Cl occupying a Cu site at the coincidence-site-lattice Σ5 (310)[001] symmetric tilt boundary in θ-CuAl2, substituting for Cu on the boundary plane, one solute atom per 0.91 nm² by r2SCAN meta-GGA (remark: not checked against measurements; the solute relaxes over 1 Å off that site) -> segregation energy from a substitutional site in bulk CuAl2 (negative if bound) -0.33 eV